Computed values

Task: estimate the HSE06 hybrid DFT result for neutral Mg_Ca in Ca4MgAg3 (#123) (relative to the pure elements, supercell of 32 atoms) (remark: doubtful: it includes the strain energy of another functional's geometry).
Answer: defect formation enthalpy ΔHf 0.07 eV